Computed values

formula & space group & method & result \\
\hline
MgSnTe$_2$ & P3m1 & r²SCAN+rVV10 & electric field gradient (EFG) V$_{zz}$ at magnesium nuclei 0.169 ×10²¹ V/m²; EFG asymmetry (Mg) 0.00; absolute value of eQV_zz/h at the magnesium nucleus 0.815 MHz; highest Mg NQR frequency 0.244 MHz; electric field gradient (EFG) V$_{zz}$ at tin nuclei -2.59 ×10²¹ V/m²; EFG asymmetry (Sn) 0.00 \\
Y$_4$Rh$_7$Ge$_6$ & Im-3m & r²SCAN & Ge 4p electron count per atom (filled states) 2.8; E$_F$-referenced center of mass of the occupied Ge 4p partial DOS -3.23 eV \\
AgP$_3$Se$_6$ & C2 & r²SCAN+rVV10 & effective mass of electrons in the layer plane 0.62 m_e; electron effective mass for density of states calculations 1.1 m_e; conduction band effective density of states N$_c$ at 300 K 2.7e+19 per cm³; energy of the next conduction band above the lowest one 0.40 eV; hole effective mass 0.69 m_e; in-plane hole effective mass m*$_h$,∥ 0.98 m_e \\
Ca$_3$Ir$_4$Si$_4$ & I-43m & r²SCAN & rigidity modulus 59.5 GPa; Young's modulus E 157 GPa; Poisson's ratio 0.32; mass density 8.14 g/cm^3; hydrostatic bulk modulus 145 GPa; universal anisotropy index A^U 0.03 \\